Simulation summary

formula & symmetry & case & theory & result \\
\hline
HfZrO4 & P21 & +1.2% biaxial strain in the (010) plane & PBEsol & maximum first-shell O–neighbour separation r$_{max}$ 2.261 angstrom; strain component in the direction normal to (010) -1.008 % \\
Zn$_4$SSe$_2$Te & P3m1 & - & LDA & formation energy per atom -0.5 eV per atom \\
PbZnSe2 & R3m & at 4.5 GPa & PBEsol & lattice parameter a 3.919 angstrom; c lattice constant 23.80 angstrom; D$_{calc}$ 6.773 g/cm^3; mean NN distance 2.494 angstrom; shortest Pb–neighbor distance in the first coordination shell 2.774 angstrom; maximum first-shell Pb–neighbour separation r$_{max}$ 2.774 angstrom \\
Ga$_5$ScN$_6$ (gallium scandium nitride) & R3 & - & MACE-MPA-0+D3(BJ) (machine-learned potential) & single-crystal elastic constant C44 73.58 GPa; Voigt-Reuss-Hill Poisson ratio ν$_{VRH}$ 0.278; longitudinal acoustic velocity (polycrystalline average) 6.987 km/s; S-wave velocity of the polycrystalline material 3.875 km/s; θ$_D$ from elastic constants 565.5 K \\
BaSrTi$_2$O$_6$ (barium strontium titanium oxide) & I4mm & +4.5% [100] uniaxial strain & PBEsol & c lattice constant 7.801 angstrom; D$_{calc}$ 5.534 g/cm^3; mean NN distance 2.113 angstrom; ⟨ε$_⊥$⟩ -1.161 % \\
Ga$_3$P$_2$N & Cc & +1% [100] uniaxial strain & HSE06@PBE & calculated minimum direct energy gap 1.906 eV \\
L12 Pt$_3$Ga & Pm$\bar{3}$m & - & LDA & bulk modulus K 266 GPa \\
SnSi2CGe2 & P3m1 & - & rev-vdW-DF2 & lattice parameter a 3.214 angstrom; c lattice constant 12.35 angstrom; D$_{calc}$ 4.994 g/cm^3; mean NN distance 2.242 angstrom \\
MnSnSe$_3$ (manganese tin selenide) & R3 & +2% [0001] uniaxial strain & r²SCAN & total magnetic moment per atom 0.8 μB per atom \\
MgZn$_2$O$_3$ (magnesium zinc oxide) & Cc & - & PBE & D$_{calc}$ 4.566 g/cm^3; mean NN distance 1.990 angstrom; lattice parameter a 5.655 angstrom; lattice constant b 9.785 angstrom; c lattice constant 5.668 angstrom; conventional-cell β 109.6 degrees \\
Ge$_2$SiN$_4$ & Imma & biaxial ε$_∥$ = -2%, (001) plane & HSE06@PBE & calculated band-gap energy 3.4 eV \\
InGa$_3$AlN$_5$ (indium gallium aluminum nitride) & Cm & +1% [100] uniaxial strain & SevenNet-l3i5+D3(BJ) (machine-learned potential) & ΔE vs. the undeformed cell 1.047 meV/atom; uniaxial tensile stress (negative in compression) 2.788 GPa \\